Calculated properties

- KTaO3 (space group Pm-3m), cubic perovskite structure, in shear on (001) along [110], other stresses relaxed: DFT (r2SCAN) (remark: past the first instability in r2SCAN) lowest phonon frequency (over a small supercell's wavevectors without the translations, negative if imaginary, at 7% shear strain) -2.07 THz, lowest phonon frequency (over a small supercell's wavevectors without the translations, negative if imaginary, at 14% shear strain) -4.72 THz, lowest phonon frequency (over a small supercell's wavevectors without the translations, negative if imaginary, at 24.5% shear strain) -9.61 THz, lowest phonon frequency (over a small supercell's wavevectors without the translations, negative if imaginary, at 38.5% shear strain) -15.59 THz